| compound | symmetry | method | surface energy [J/m2] |
|---|---|---|---|
| ClF8P(001) surface | #54 | r²SCAN+rVV10 | 0.21 |